Computed values

Crystal	Symmetry	Case	Theory	Remark	⁹¹Zr anisotropic hyperfine coupling constant b (A∥ = a + 2b) [MHz]
monoclinic ZrO$_2$	P2$_1$/c	F–Y complex (F$_{O}$–Y$_{Zr}$), charge -1, spin 1/2, on the O site with 3 Zr at a mean 2.09 Å, about C1 symmetry, nucleus: Zr with 6 O at 2.09 to 2.30 Å and 1 F at 2.18 Å, with the most spin	PBEsol on HSE06 geometries	hardly checked against measurements for such a metal; the orbital term is left out, and may be large; the isotropic part lacks core polarization	-8.74